Computed values

β-Si$_3$N$_4$ (0001) face with 6.0 Si–H/nm² plus 6.0 NH/nm², one impact of a neutral 25 eV Ar atom, incident along the surface normal, on a trajectory passing 0.10 Å from the H atom 0.6 Å above the top and 0.53 Å from the N atom 0.2 Å below the top, substrate at 0 K
functional: r2SCAN molecular dynamics
remark: one trajectory, not a mean
Ar projectile depth at deepest penetration (from the topmost host atom, positive downward): -0.02 Å
minimum projectile–H distance along the trajectory: 1.43 Å
minimum projectile–N distance along the trajectory: 1.83 Å
minimum projectile–Si distance along the trajectory: 2.45 Å
largest recoil energy imparted to any one silicon atom of the target: 1.65 eV
largest recoil energy imparted to any one nitrogen atom of the target: 5.08 eV